DFT results

When a Zn atom (neighbours O at 2.02, 2.06, 2.08 and 2.31 Å; H at 1.65 Å; nearest metal Zn at 3.02 Å; 1.65 Å from the defect) at interstitial H (charge -1; as H on metal; nearest metals Zn at 1.7 Å, Zn at 1.8 Å, In at 2.9 Å, Zn at 3.0 Å and Zn at 3.2 Å) in amorphous In-Zn oxide (In:Zn = 1:2) is calculated with LAK ΔSCF on r2SCAN geometries (remark: not checked against measurements; a learned potential made the glass; usually not the lowest form at this charge; without the cell's charged background, about 0.2 eV higher per unit of positive charge), the Zn 2p XPS binding energy shift vs. the mean over Zn atoms in the defect-free film is -0.07 eV.

When a Zn atom (neighbours O at 1.90, 1.95, 2.01, 2.24 and 2.33 Å; nearest metal Ga at 2.83 Å) in amorphous 1:4:1 indium-gallium-zinc oxide (defect-free, quenched sample 8) is calculated with HSE06 ΔSCF on r2SCAN geometries (remark: not checked against measurements; a learned potential made the glass), the Zn 2p XPS binding energy shift vs. the mean over Zn atoms in the defect-free film is -0.48 eV.

We ran HSE06 ΔSCF on r2SCAN geometries on the H–Zn complex (H_i–Zn_Ga) in CuAu-I ordered In0.5Ga0.5As (In and Ga in alternate (001) planes (the real alloy is mostly random), charge 0, atom: Zn with 3 As at 2.39 to 2.42 Å, part of the defect) (remark: such values missed their lab check, which had only other elements; one k-point can split like atoms by about 0.3 eV) and found that its Zn 2p core-level binding energy shift relative to substitutional Zn on the Ga site in charge state -1 is 0.72 eV.

We ran PBEsol ΔSCF on HSE06 geometries on a Zn atom (bonded to 2 O at 1.96 to 2.09 Å and 1 Ga at 2.38 Å; 1.7 Å from the defect's centre; 0.1 Å into the amorphous Al2O3 from the interface) at an O vacancy (charge 0; 1.0 Å into the amorphous InGaZn4O7 from the interface) in a stack of amorphous Al2O3 on amorphous InGaZn4O7 (remark: atoms' shifts narrowly missed their lab check; one small model of the interface; includes a wider rearrangement of the stack; atoms move off their sites) and found that its Zn 2p core-level shift relative to the same atom in the defect-free structure is 0.27 eV, its Zn 2p chemical shift due to initial-state effects, relative to the same atom in the defect-free system is 0.83 eV and its final-state term of ΔEB(Zn 2p) relative to the same atom in the defect-free model is -0.56 eV.

When a Zn atom (bonded to 3 O at 1.95 to 2.10 Å and 2 F at 2.07 to 2.17 Å; bonded to the added F; 1.1 Å into the amorphous InGaZn4O7 from the interface) at an O vacancy with added 2 F (charge 0; 1.3 Å into the amorphous InGaZn4O7 from the interface) in a stack of amorphous HfO2 on amorphous InGaZn4O7 is calculated with PBEsol ΔSCF on HSE06 geometries (remark: atoms' shifts narrowly missed their lab check; one small model of the interface), the Zn 2p XPS peak shift toward higher binding energy from the average position inside the amorphous InGaZn4O7 before the defect is introduced is 0.29 eV, the initial-state Zn 2p CLS vs. the mean line of the defect-free a-InGaZn4O7 interior is -0.01 eV and the final-state contribution to the Zn 2p core-level shift relative to the mean line inside defect-free amorphous InGaZn4O7 is 0.30 eV.

When a Zn atom (with a share of the trapped electrons; neighbours O at 2.00, 2.02 and 2.03 Å; nearest metal In at 2.58 Å; 2.36 Å from the defect) at interstitial H (charge -1; as a hydroxyl; nearest metals Zn at 2.4 Å, Ga at 2.4 Å, Zn at 2.4 Å, Zn at 2.7 Å and Ga at 3.1 Å) in amorphous In-Ga-Zn oxide (In:Ga:Zn = 2:1:3) is calculated with HSE06 ΔSCF on r2SCAN geometries (remark: not checked against measurements; a learned potential made the glass; it may ionize in a larger cell; metals trap two of the electrons, and in HSE06 such forms are almost never as stable as charge +1; without the cell's charged background, about 0.2 eV higher per unit of positive charge), the Zn 2p XPS binding energy shift vs. the mean over Zn atoms in the defect-free film is -0.36 eV.

We ran LAK ΔSCF on r2SCAN geometries on a metal with a share of the trapped electrons at an O vacancy (charge 0) in amorphous 5:1:6 indium-gallium-zinc oxide (remark: not checked against measurements; a learned potential made the glass; some sites may ionize in a larger cell; some sites include a lasting rearrangement of the glass) and found that its lowest Zn 2p chemical shift from the mean zinc binding energy in the defect-free film (9 sites where the atom is zinc) is -0.32 eV, its shift in Zn 2p core-electron binding energy (ΔCEBE) from the Zn average of the film without defects, maximum of 9 zinc sites is 0.56 eV and its Zn 2p XPS BE shift variability between sites where the probed atom is Zn (1 SD, n = 9) is 0.30 eV.

We ran HSE06 ΔSCF on r2SCAN geometries on a Zn atom (neighbours O at 1.92 and 1.94 Å; H at 1.53 Å; nearest metal Zn at 2.87 Å; 1.53 Å from the defect) at an O vacancy with one H 3.0 Å away (charge -1; as H on metal; the missing O was bonded to 2 In and 1 Zn; the metals nearest to the vacant site are In at 1.4 Å, In at 2.4 Å, Zn at 2.6 Å, Ga at 3.1 Å and In at 3.7 Å) in low-density non-crystalline InGaZnO4 (mass density 4.75 g/cm³) (remark: not checked against measurements; a learned potential made the glass; metals trap two of the electrons, and in HSE06 such forms are almost never as stable as charge +1; without the cell's charged background, about 0.2 eV higher per unit of positive charge) and found that its Zn 2p XPS binding energy shift vs. the mean over Zn atoms in the defect-free film is -0.84 eV.

When a Zn atom (with a share of the trapped electrons; neighbours O at 1.96, 2.02 and 2.03 Å; nearest metal Zn at 2.40 Å; 1.83 Å from the defect) at an O vacancy holding one H (charge -1; as H on metal; the missing O was bonded to 4 Zn; nearest metals Zn at 1.6 Å, Zn at 1.8 Å, Zn at 1.8 Å, Zn at 2.3 Å and Zn at 3.1 Å) in amorphous In-Ga-Zn oxide (In:Ga:Zn = 1:3:6) is calculated with HSE06 ΔSCF on r2SCAN geometries (remark: not checked against measurements; a learned potential made the glass; metals trap two of the electrons, and in HSE06 such forms are almost never as stable as charge +1; without the cell's charged background, about 0.2 eV higher per unit of positive charge), the Zn 2p XPS binding energy shift vs. the mean over Zn atoms in the defect-free film is -0.42 eV.

When a Zn atom (with a share of the trapped electrons; neighbours O at 2.06 and 2.06 Å; nearest metal Ga at 2.95 Å; 4.62 Å from the defect) at an O vacancy holding one H (charge -1; as H on metal; the missing O was bonded to 2 In, 1 Ga and 1 Zn; nearest metals Zn at 1.9 Å, In at 2.3 Å, In at 2.3 Å, Ga at 2.5 Å and In at 3.4 Å) in amorphous 1:2:1 indium-gallium-zinc oxide is calculated with LAK ΔSCF on r2SCAN geometries (remark: not checked against measurements; a learned potential made the glass; it may ionize in a larger cell; metals trap two of the electrons, and in HSE06 such forms are almost never as stable as charge +1; without the cell's charged background, about 0.2 eV higher per unit of positive charge), the Zn 2p XPS binding energy shift vs. the mean over Zn atoms in the defect-free film is -0.23 eV.

When a Zn atom (neighbours O at 1.91, 1.96, 2.03 and 2.05 Å; nearest metal Zn at 2.80 Å) in gallium zinc oxide (amorphous, 1 Ga per 1 Zn) (defect-free, quenched sample 7) is calculated with LAK ΔSCF on r2SCAN geometries (remark: not checked against measurements; a learned potential made the glass), the Zn 2p XPS binding energy shift vs. the mean over Zn atoms in the defect-free film is -0.09 eV.

When a Zn atom (neighbours O at 1.98, 2.00, 2.02 and 2.02 Å; nearest metal Zn at 2.91 Å) in amorphous 1:1:2 indium-gallium-zinc oxide (defect-free, quenched sample 8) is calculated with LAK ΔSCF on r2SCAN geometries (remark: not checked against measurements; a learned potential made the glass), the Zn 2p XPS binding energy shift vs. the mean over Zn atoms in the defect-free film is 0.38 eV.